First-principles data

Formula & Space group & System & Functional & Result & experiment \\
\hline
anatase-type ZrO$_{2}$ & - & (001) biaxial strain, ε = -1% & PBEsol & static ε$_{r}$ 14.7 & unstrained ZrO2 (phase not stated): static permittivity 25 \\
rhombohedral scandium aluminum gallium nitride Sc$_{2}$AlGa$_{2}$N$_{5}$ & R3m, #160 & - & PET-OMat-S (machine-learned potential) & VRH shear modulus G 106.4 GPa; Young's modulus E in the Hill approximation 271.1 GPa; C$_{11}$ 399.3 GPa; C$_{12}$ 120.8 GPa; C$_{13}$ 82.83 GPa; C$_{33}$ 426.9 GPa & - \\
tetragonal gallium aluminum antimonide GaAl$_{2}$Sb$_{3}$ & I$\bar{4}$m2, #119 & - & PBE+D3(BJ) & average volume per atom 28.9 A^3/atom & - \\
tetragonal lanthanum chromium oxide La$_{2}$CrO$_{6}$ & I$\bar{4}$2m, #121 & - & PBE & lattice constant a 4.299 angstrom; c 15.61 angstrom; ρ 4.903 g/cm³; average nearest-neighbor distance 2.000 angstrom; minimum distance from La to its nearest neighbors 2.434 angstrom; maximum first-shell bond length around lanthanum 2.465 angstrom & - \\